Q: What does ωB97M-V/SMD//B3LYP-D4 give for the aqueous cleavage of the Si-O bond of Si(CH3)3-OSi(OH)3 (a cluster model of a silylated oxide or low-k film) by H2PO4⁻ (3 further explicit waters, etchant at 1 mol/L, direct path with no adduct) (remark: this method missed its lab check)?
A: The complexation free energy at 25 °C (reactant complex minus separated reactants) is 4.6 kJ mol⁻¹, the Gibbs energy of the transition state relative to the separated reactants (Si-O forms and Si-O breaks, 25 °C) is 113.7 kJ/mol and the product-complex free energy at 25 °C, referenced to the free reactants is 9.8 kJ mol⁻¹.

Task: estimate the transition-state theory on ωB97M-V//PBE0-D3(BJ) result for the gas-phase reaction PH2(OtBu) → PH + tBuOH (remark: not checked against measurements; the products need a change of spin).
Answer: log10 of the high-pressure-limit unimolecular rate constant k∞ in s⁻¹ at 200 °C -15.2, log10 of the high-pressure-limit unimolecular rate constant k∞ in s⁻¹ at 300 °C -10.1 and log10 of the high-pressure-limit unimolecular rate constant k∞ in s⁻¹ at 400 °C -6.5

Task: estimate the ωB97M-V/SMD//B3LYP-D4 with no outer waters result for aqueous [Fe(CN)(H2O)5]²⁺ (octahedral, sextet, ligand bound by 1 C; ligand, in any protonation state: cyanide).
Answer: net atomic charge of iron from intrinsic atomic orbitals 1.95 e, IAO-derived net charge of bound CN -0.70 e, average IAO charge per water ligand 0.15 e, intrinsic atomic orbital (IAO) charge of the most positive hydrogen 0.457 e and Fe spin population 4.39

Task: estimate the RPBE//rev-vdW-DF2 result for the reaction Ru(dmpd)2(g) + 14 NH3(g) → Ru(s) + 14 HCN(g) + 25 H2(g) (dmpd: 2,4-dimethylpentadienyl) (remark: this method missed its lab check, putting depositions too far uphill).
Answer: ΔE_elec of reaction 28.58 eV, ΔrG at 200 °C, pi = 1 bar for every gas 7.46 eV, ΔrG at 300 °C, pi = 1 bar for every gas 4.25 eV and ΔrG at 400 °C, pi = 1 bar for every gas 0.97 eV

Q: What does LAK ΔSCF on r2SCAN geometries give for an O atom (neighbours In at 2.10 Å (which has 6 O), In at 2.14 Å (6 O), In at 2.18 Å (6 O); 3.24 Å from the defect) at interstitial H (charge -1; as H on metal; nearest metals In at 1.8 Å, Zn at 1.8 Å, In at 2.8 Å, Zn at 2.8 Å and Zn at 3.0 Å) in amorphous indium gallium zinc oxide with an atomic ratio of In:Ga:Zn = 3:1:2 (remark: not checked against measurements; a learned potential made the glass; usually not the lowest form at this charge; includes a lasting rearrangement of the glass; without the cell's charged background, about 0.2 eV higher per unit of positive charge)?
A: The O 1s BE shift vs. mean O BE of the defect-free film is -0.75 eV.

Q: What does rev-vdW-DF2 give for the elementary step *MoO2Br2 + *Si(CH3)3 → *MoO2Br + *SiBr(CH3)3 on the Mo(110) surface (remark: this method missed its lab check; the saddle is only one stage's, and another may be higher; DFT didn't follow the whole path)?
A: The activation barrier with respect to the separately adsorbed reactants is 2.33 eV.

Q: What does r2SCAN-D4/SMD//B3LYP-D4 give for the aqueous cleavage of the Si-Cl bond of Si(OSiH3)3-Cl (a cluster model of SiO2 with leftover Cl) by F⁻ (associative pathway, 3 additional explicit waters, etchant concentration 1 mol/L) (remark: this method missed its lab check)?
A: The complexation free energy at 25 °C (reactant complex minus separated reactants) is 40.6 kJ mol⁻¹, the free energy ΔG of the reaction intermediate referenced to infinitely separated reactants (adduct, 25 °C) is -2.2 kJ mol⁻¹, the ΔG_TS2 relative to the free reactants (Si-Cl breaking, T = 25 °C) is 10.0 kJ mol⁻¹ and the product-complex free energy at 25 °C, referenced to the free reactants is -47.4 kJ mol⁻¹.

Task: estimate the rev-vdW-DF2//r2SCAN+rVV10 result for the reaction Cu(acac)2 → Cu(acac)* + acac* (dissociative adsorption) on bare Ir(111) facet (1.02 nm² slab cell) (remark: not checked against measurements).
Answer: reaction energy relative to the separated reactants -2.42 eV

Task: estimate the r2SCAN with HSE06 band edges result for Gd on the Hf site (Gd_Hf) in ordered Hf0.5Zr0.5O2 in P-1, #2 (ordered alloy, under the most favorable growth conditions for the defect, Δμ_Gd = -7.92 eV and Δμ_Hf = -9.21 eV relative to the elemental phases) (remark: the guest's 4f shell is frozen; not checked against measurements).
Answer: defect formation energy at the valence band maximum (q = -1) 2.83 eV and defect formation energy at mid-gap 0.14 eV

Q: What does HSE06 hybrid DFT give for an O–H defect pair (O_i–H_i) in hexagonal La2O3 (charge 0, spin 1/2, about Cs symmetry, nucleus: O with 1 H at 1.47 Å and 4 La at 2.30 to 3.02 Å, part of the defect, 2.02 Å from the atom with the most spin) (remark: this charge is never the stable one)?
A: The isotropic ¹⁷O hyperfine constant A_iso is -105 MHz, the ¹⁷O dipolar hyperfine coupling T (A∥ = a_iso + 2T) is -71.1 MHz, the nuclear quadrupole coupling constant of ¹⁷O is -6.95 MHz, the asymmetry parameter of the electric-field-gradient (EFG) tensor is 0.03, the Voronoi spin population of the atom is 0.422 electrons and the integrated s spin density inside the atomic PAW sphere is 0.015 electrons.

Task: estimate the HSE06 on r2SCAN geometries result for an O atom (bonded to 1 In, 1 Ga and 2 Zn; to 1 In, 1 Ga and 1 Zn without the defect; 3.74 Å from the defect) at an O vacancy holding two H (charge 0; as two H on metals; the missing O was bonded to 2 In and 2 Zn; nearest metals Zn at 2.1 Å, Zn at 2.2 Å, In at 2.2 Å, In at 2.5 Å and Zn at 3.5 Å) in amorphous indium gallium zinc oxide with an atomic ratio of In:Ga:Zn = 1:1:2 (remark: such values missed their lab check; a learned potential made the glass; the sign means little, as η is near 1).
Answer: ¹⁷O quadrupolar coupling constant C_Q 2.86 MHz

Q: What does harmonic transition-state theory on RPBE//rev-vdW-DF2 give for the reaction Co(CO)3(NO)* → Co(CO)3* + NO* on Si-terminated CoSi2(111) precovered with 2.7 O per nm² (1.12 nm² cell) (remark: the surface itself rearranges; DFT didn't follow the whole path; the reactant is unbound in this method, so this means little)?
A: The log10 of the forward rate constant in s⁻¹ at 200 °C is 1.2, the log10 of the forward rate constant in s⁻¹ at 300 °C is 3.1 and the log10 of the forward rate constant in s⁻¹ at 400 °C is 4.4.